Computed values

When Zn on B's site in zinc-blende BN (charge 0, spin 1/2, about C3v symmetry, nucleus: N with 4 B at 1.56 to 1.57 Å, 2.38 Å from the atom with the most spin, mean of 3 alike) is calculated with r²SCAN on HSE06 geometries (remark: in a test radical the isotropic part was over 25% off the all-electron value), the isotropic ¹⁴N hyperfine coupling a is 5.69 MHz and the axial ¹⁴N hyperfine coupling b (A∥ = a + 2b) is 3.14 MHz.
When a defect pair of a magnesium dopant on a silicon site and a silicon-on-nitrogen antisite (MgSi–SiN) in beta-Si3N4 (charge -2, spin 1/2, on the N site with 3 Si at a mean 1.74 Å, about Cs symmetry, nucleus: N with 3 Si at 1.69 to 1.78 Å, 2.83 Å from the atom with the most spin, mean of 2 alike) is calculated with r²SCAN on HSE06 geometries (remark: in a test radical the isotropic part was over 25% off the all-electron value), the isotropic ¹⁴N hyperfine coupling a is 25.6 MHz and the axial ¹⁴N hyperfine coupling b (A∥ = a + 2b) is 3.01 MHz.
When N on As's site next to Se on As's site in zinc-blende GaAs [F-43m] (charge 0, spin 1/2, about Cs symmetry, nucleus: N with 4 Ga at 2.04 to 2.07 Å, part of the defect, 2.04 Å from the atom with the most spin) is calculated with r²SCAN on HSE06 geometries (remark: this charge is never the stable one; the cell is far too small for this state; in a test radical the isotropic part was over 25% off the all-electron value), the isotropic ¹⁴N hyperfine coupling a is 136 MHz and the axial ¹⁴N hyperfine coupling b (A∥ = a + 2b) is 0.43 MHz.
We ran HSE06 on a defect pair of a carbon dopant on an oxygen site and a nitrogen dopant on an oxygen site (CO–NO) in ordered Hf0.5Zr0.5O2 [Pc] (polar orthorhombic phase, Hf and Zr in alternate (001) planes, charge 0, spin 1/2, on the O site with 2 Hf and 2 Zr at a mean 2.19 Å and the O site with 2 Hf and 2 Zr at a mean 2.19 Å, about C1 symmetry, nucleus: N with 1 C at 1.43 Å, 2 Zr at 2.15 to 2.17 Å and 2 Hf at 2.41 to 2.56 Å, part of the defect, 1.43 Å from the atom with the most spin) and found that its isotropic ¹⁴N hyperfine coupling a is 3.13 MHz, its axial ¹⁴N hyperfine coupling b (A∥ = a + 2b) is 7.98 MHz, its net spin on the atom (in its Voronoi cell) is 0.163 electrons, its net s spin on the atom (in its PAW sphere) is 0.003 electrons and its net p spin on the atom (in its PAW sphere) is 0.092 electrons.
We ran r²SCAN on HSE06 geometries on a defect pair of a zirconium dopant on an aluminum site and an aluminum vacancy defect (ZrAl–VAl) in wurtzite AlN [P63mc] (charge -1, spin 1/2, about C1 symmetry, nucleus: N with 3 Al at 1.87 to 1.89 Å, with the most spin) (remark: in a test radical the isotropic part was over 25% off the all-electron value) and found that its isotropic ¹⁴N hyperfine coupling a is 49.8 MHz and its axial ¹⁴N hyperfine coupling b (A∥ = a + 2b) is 36.0 MHz.
We ran PBEsol on HSE06 geometries on a defect pair of a magnesium dopant on a silicon site and a nitrogen dopant on a carbon site (MgSi–NC) in 4H-SiC (4H polytype, charge +1, spin 1, on the hexagonal site of C and the quasi-cubic site of Si, about Cs symmetry, nucleus: N with 3 Si at 1.83 Å and 1 Mg at 2.04 Å, part of the defect, 3.48 Å from the atom with the most spin) and found that its isotropic ¹⁴N hyperfine coupling a is -0.03 MHz, its axial ¹⁴N hyperfine coupling b (A∥ = a + 2b) is -0.15 MHz, its quadrupole coupling eQVzz/h of ¹⁴N is -2.13 MHz and its net spin on the atom (in its Voronoi cell) is 0.009 electrons.
We ran PBEsol on HSE06 geometries on a defect pair of an aluminum dopant on a silicon site and a phosphorus dopant on a silicon site (AlSi–PSi) in sinoite (Si2N2O) (charge -1, spin 1/2, about C1 symmetry, nucleus: N with 1 P at 1.71 Å and 2 Si at 1.73 to 1.74 Å, 1.71 Å from the atom with the most spin) (remark: this charge is never the stable one) and found that its isotropic ¹⁴N hyperfine coupling a is 17.0 MHz, its axial ¹⁴N hyperfine coupling b (A∥ = a + 2b) is 1.40 MHz, its quadrupole coupling eQVzz/h of ¹⁴N is -2.89 MHz and its net spin on the atom (in its Voronoi cell) is 0.034 electrons.
When a defect pair of a calcium dopant on a gallium site and a germanium dopant on a gallium site (CaGa–GeGa) in α-GaN (charge +1, spin 1/2, about C1 symmetry, nucleus: N with 4 Ga at 1.92 to 1.96 Å, 2.88 Å from the atom with the most spin) is calculated with HSE06, the isotropic ¹⁴N hyperfine coupling a is 4.12 MHz, the axial ¹⁴N hyperfine coupling b (A∥ = a + 2b) is 3.41 MHz, the quadrupole coupling eQVzz/h of ¹⁴N is 0.28 MHz, the field-gradient asymmetry η is 0.42, the net spin on the atom (in its Voronoi cell) is 0.060 electrons and the net s spin on the atom (in its PAW sphere) is 0.002 electrons.
We ran HSE06 on a defect pair of a hafnium dopant on a silicon site and a nitrogen dopant on an oxygen site (HfSi–NO) in alpha-quartz SiO2 (charge +2, spin 1/2, about C1 symmetry, nucleus: N with 1 O at 1.32 Å, 1 Si at 1.80 Å and 1 Hf at 2.15 Å, part of the defect and with the most spin) and found that its isotropic ¹⁴N hyperfine coupling a is 29.6 MHz, its axial ¹⁴N hyperfine coupling b (A∥ = a + 2b) is 31.7 MHz, its quadrupole coupling eQVzz/h of ¹⁴N is -5.50 MHz, its field-gradient asymmetry η is 0.72, its net spin on the atom (in its Voronoi cell) is 0.612 electrons and its net s spin on the atom (in its PAW sphere) is 0.018 electrons.